Crystal & Symmetry & Case & Method & Remark & Result \\
\hline
ordered Mg$_{0.5}$Zn$_{0.5}$IrGa & P$\bar{3}$m1 & - & HSE06 hybrid DFT & - & atomic volume 14 A^3/atom \\
ordered Sr$_{0.5}$Ca$_{0.5}$SnO$_3$ & Amm2 & - & DFT (PBEsol) & - & average electronic part of the relative permittivity 4.362; long-wavelength index of refraction (isotropic average) 2.089 \\
NbNi$_2$Ag & P4/mmm & - & r2SCAN+rVV10 & - & density of states within about 0.2 eV of the Fermi energy 0.732 states/eV per atom; mean Fermi velocity ⟨v$_F$⟩ 3.909 10⁵ m/s \\
CsKCd$_2$SPo$_2$ & Cm & (001) in-plane biaxial strain of +1.2% & rev-vdW-DF2 & - & atomic volume 38 A^3/atom \\
ordered CdGe$_{0.5}$Si$_{0.5}$P$_2$ & I$\bar{4}$ & - & r2SCAN+SOC & - & harmonic average of the effective mass of holes over crystal directions 0.267 m_0 \\
ordered CdBeS$_{1.5}$Se$_{0.5}$ & Amm2 & pressurized to 10 GPa & HSE06 hybrid DFT & - & theoretical direct gap E$_g$,dir 2.769 eV \\
BaZn$_2$O$_3$ & Immm & - & DFT-LDA & - & average electron effective mass 0.32 m_0 \\
CsCaCO3F & P-6m2 & - & r2SCANh & - & theoretical E$_{gap}$ 5.8 eV \\
Sr2ZnO2Cl2 & I4/mmm & - & HSE06 hybrid DFT & - & average electron effective mass 0.37 m_0 \\
RbBa$_2$SbO & P4/mmm & - & HSE06 hybrid DFT & - & theoretical E$_{gap}$ 0.7 eV \\
tetragonal CaMoSe4 & I41/a & - & PET-OMat-S (machine-learned potential) & - & atomic volume 28 A^3/atom \\
PtSi4C4Sn & P3m1 & +1.5% biaxial strain in the (11-20) plane & DFT-LDA & - & density of states within about 0.2 eV of the Fermi energy 0.150 states/eV per atom \\
Ta$_2$NbAsB$_2$ & Amm2 & - & r2SCAN meta-GGA & - & mass per unit volume 10.58 g/cc; mean NN distance 2.383 Å; unit-cell edge length a 3.174 Å; b lattice parameter 9.899 Å; c 5.510 Å; average B-site bond length (6 nearest neighbors) 2.387 Å \\
TlTaF$_6$ & R$\bar{3}$ & - & DFT (PBEsol) & - & unit-cell edge length a 6.649 Å; c 16.29 Å; mass per unit volume 3.987 g/cc; mean NN distance 2.020 Å \\
Nb8Ag & I4/mmm & -0.5% biaxial strain in the (001) plane & PET-OMat-S (machine-learned potential) & - & lowest ω$_{opt}$(Γ) (< 0 if imaginary) 100.8 cm-1 \\
VNb$_3$ & P4/mmm & - & DFT (PBEsol) & - & atomic volume 16 A^3/atom \\
HfZr3Se6Te2 & P3m1 & +1.5% biaxial strain in the (0001) plane, other dimensions held & rVV10 & without LO-TO splitting & highest optical phonon frequency at Γ 232 cm-1 \\
Zn2LaS3 & P-3m1 & - & DFT (PBEsol) & - & lowest ω$_{opt}$(Γ) (< 0 if imaginary) 44.22 cm-1 \\
NbZrAg & I4mm & - & DFT (PBEsol) & without LO-TO splitting & highest optical phonon frequency at Γ 198 cm-1 \\
tetragonal Rb$_2$LiTeF & P4/mmm, no. 123 & - & DFT (PBEsol) & - & elastic Debye temperature θ$_D$ 178.9 K \\
TiSSe & Pmn2$_1$ & - & r2SCAN+D3(BJ) & - & lowest ω$_{opt}$(Γ) (< 0 if imaginary) 21.25 cm-1 \\
Cu$_2$TlAlTe$_4$ & I$\bar{4}$2m & - & r2SCAN meta-GGA & without LO-TO splitting & highest optical phonon frequency at Γ 327 cm-1 \\
ordered In$_{0.8}$Al$_{0.2}$P & Imm2 & - & r2SCAN meta-GGA & - & mass per unit volume 4.329 g/cc; mean NN distance 2.480 Å; unit-cell edge length a 4.115 Å; b lattice parameter 20.58 Å; c 5.810 Å; avg. distance from P to its 4 NNs 2.520 Å \\
Si7Ge5P16 & P1 & - & WC & doubtful: it includes the strain energy of another functional's geometry & ΔE$_{mix}$ vs. P31c Si$_3$P$_4$ and P31c Ge$_3$P$_4$ 1.819 meV atom⁻¹ \\
AgSn & P4/nmm & - & AM05 & doubtful & mean Fermi velocity ⟨v$_F$⟩ 9.678 10⁵ m/s \\
HfSnS$_2$Se$_2$ & P$\bar{3}$m1 & (0001) in-plane biaxial strain of -1.5% & r2SCAN+D3(BJ) & - & unit-cell edge length a 3.648 Å; c 12.20 Å; mass per unit volume 6.132 g/cc; mean NN distance 2.604 Å; smallest first-neighbour distance of sulfur 2.566 Å; longest S–neighbour distance in the first coordination sphere 2.566 Å \\
chalcopyrite Ga$_{0.5}$Al$_{0.5}$P & - & - & r2SCAN meta-GGA & - & total energy with respect to the R3m structure 0.43 meV atom⁻¹ \\
Be5STe4 & R3m & - & r2SCAN meta-GGA & - & enthalpy of formation -0.5 eV/atom \\
NbPt & Pmma & uniaxial strain ε = +1.6% along [001] & SG4 & - & atomic volume 16 A^3/atom \\
WZ InP & - & (10$\bar{1}$0) in-plane biaxial strain of -1.5% & DFT (PBEsol) & - & strain energy 4.776 meV atom⁻¹; mean in-plane stress (negative in compression) -1.932 GPa \\
SrSnN$_2$ & I$\bar{4}$2d & - & DFT-LDA & - & theoretical E$_{gap}$ 1.2 eV \\
CaMgAgY & F$\bar{4}$3m & uniaxial [110] strain of +3.6%, laterally clamped & PET-OMat-S (machine-learned potential) & - & strain energy 6.761 meV atom⁻¹; stress along the uniaxial loading direction (positive for tension) 2.217 GPa \\